First-principles data

HISS+SOC gives Sc3AlN (Pm-3m) a mean atomic volume of 17 Å³/atom.